First-principles data

crystal, space group, functional, calculated largest eigenvalue gap in the neighborhood of the Fermi level [eV], calculated energy separation between the highest filled and lowest empty states [eV]
trigonal ScGe2SbTe5, P3m1, HSE03, 0.589, 0.589